Computed values

Within rVV10, BeZnI2Br2 (space group C2) (remark: doubtful) is found to have a hole mass (harmonic mean over directions) of 1.139 m_e.

Within DFT-PBEsol, tetragonal LiBrF4 (space group I-4, tetragonal) is found to have a formation energy of -1.68 eV/atom.

Within DFT-PBEsol, ilmenite-type calcium tin oxide (uniaxially strained by -1% along [11-20]) is found to have an energy relative to the unstrained cell of 0.664 meV/atom and a uniaxial stress, positive in tension of -1.577 GPa.

rhombohedral Al2CaB2O7 (space group R32, rhombohedral) (under 2 GPa pressure) was studied in DFT (LDA), where its mean electronic relative permittivity equals 2.535, its long-wavelength refractive index (mean over directions) equals 1.592 and its birefringence (extraordinary less ordinary index) equals -0.077.

orthorhombic Au2NaPSe4 (space group I222, orthorhombic) (under 1.5 GPa pressure) was studied in DFT-HSE06, where its lattice constant a equals 6.402 Å, its lattice constant b equals 8.946 Å, its lattice constant c equals 7.058 Å, its density equals 6.275 g/cm³, its mean distance to the nearest neighbour equals 2.365 Å and its mean distance from the Na site to its 8 nearest neighbours equals 3.285 Å.

Within LAK, orthorhombic Li2Cs3I5 (space group Imm2, orthorhombic) (remark: doubtful: it includes the strain energy of another functional's geometry) is found to have a formation energy of -1.74 eV/atom.

tetragonal CuNb2 (space group I4/mcm, tetragonal) was studied in TM, where its density of states within about 0.2 eV of the Fermi level equals 0.883 states/eV per atom.

tetragonal Si3GeSn2 (space group I-4m2, tetragonal) (+3% biaxial strain in (001), no Poisson relaxation) was studied in DFT (LDA), where its energy relative to the unstrained cell equals 19.88 meV/atom and its mean in-plane stress, positive in tension equals 4.152 GPa.

Sn2SiN4 (space group P21/m) was studied in DFT-PBEsol, where its volume equals 14.4 Å³/atom.

Within mBJ, tetragonal MoSnY2O8 (space group I-4, tetragonal) (remark: doubtful) is found to have a hole mass (harmonic mean over directions) of 3.856 m_e.

cubic InAg2Ca (space group Fm-3m, cubic) was studied in DFT-r2SCAN, where its density of states within about 0.2 eV of the Fermi level equals 0.411 states/eV per atom, its Drude plasma energy (mean over directions) equals 6.372 eV and its resistivity times mean free path, ρλ (mean over directions) equals 11.57 10⁻¹⁶ Ω m².

Within HSE06+D3(BJ), hexagonal C6N6O3 (space group P63/m, hexagonal) (under 2 GPa pressure) is found to have a calculated smallest direct gap of 3.496 eV.